DFT results

crystal; symmetry; case; theory; remark; result
CdMg3O4; Cmmm, No. 65; -; r2SCAN; -; "a-axis length 6.186 Å; lattice parameter b 8.719 Å; lattice constant c 3.070 Å"
Co2Mg4NiRhSb4; I222, No. 23; -; HSE06; doubtful: it includes the strain energy of another functional's geometry; E_form -0.5 eV per atom
Lu2AlNbO7; Cm; neutral Nb interstitial, 33-atom cell, from the pure elements; PBEsol; -; E_form 3.9 eV
(11-20) AsBaSb surface; P3m1, No. 156; film thickness 7.2 Å; r2SCAN; -; "average distance from each atom to its closest neighbor 2.928 Å; separation of the film's two opposite outermost atomic planes 4.710 Å; shortest interatomic distance 2.628 Å"